Computed values

GGA-PBE gives bcc Co a net magnetization of 1.75 μB/atom. Measurements on it find a saturation moment per atom of 1.41 μB (bcc).